{"compound": "bare c-TaN(100) (distorted)", "system": "reaction pyridine → C5H4N* + H* (by C-H scission, with the H going to the surface's N), slab cell with a surface area of 1.54 nm²", "method": "r²SCAN+rVV10", "remark": "not checked against measurements; a structure isn't fully relaxed; the ideal slab's distortion is peculiar to this cell", "energy of the adsorbed products relative to the separated reactants, with surface annealing [eV]": -1.43}